1. tetragonal Tl2HgGeTe4 (I-42m): r²SCAN calculated E_gap 0.4 eV
2. Np2Rh2In (P4/mbm), (100) surface, 3.7 Å film: LDA work function Φ 3.4 eV
3. tetragonal TiPd2(001) (I4/mmm), 4.3 Å film: r²SCAN E_surf 1.8 J m⁻²
4. MgZnCdS2Se (Cc): SCAN optical transition energy (median) 6.473 eV